At the DFT-r2SCAN level, a Sc_C center in cubic diamond (carbon) (charge state +1) (remark: rough, as its electronic state depends on the k-points) shows a distance of the scandium atom from its nominal lattice position of 0.43 angstrom.